DFT results

1. TbFe2Si2 [I4/mmm]: PBE (remark: 4f moments left out) net spin moment 0.00 μB/atom
2. CaOs2P2 [I4/mmm]: r²SCAN+rVV10 net spin moment 0.00 μB/atom
3. Cs2CuAuI6 [I4/mmm]: r²SCAN+rVV10 net spin moment 0.00 μB/atom
4. CdC2O4 [I41/amd]: r²SCAN+rVV10 net spin moment 0.00 μB/atom